Calculated properties

SrₓPb₁₋ₓTiO₃ (x = 0.5)/SrₓPb₁₋ₓHfO₃ (x = 0.5) heterostructure, strained to NdScO₃ (001) by a dielectric-dependent hybrid + spin-orbit coupling (remark: this method failed a lab check: barrier for electrons) → electron barrier from the first layer into the second 1.392 eV